DFT results

Zn₈RhTi₇N₁₆ in P1
functional: r2SCAN
remark: the magnetic order is undecided
net spin moment: 0.03 μB/atom